Simulation summary

- CoPtO₂ delafossite, (0001)-oriented surface, outermost layer Pt, subsurface O: r²SCAN+U work function Φ 5.20 eV
- ordered GeTe₀.₈Se₀.₂ (I4/mmm), (1110)-oriented surface, outermost layer Ge₄.₅Te₄Se (out of Ge₅Te₄Se), subsurface Ge₅Te₄Se: r²SCAN+rVV10 work function Φ 4.71 eV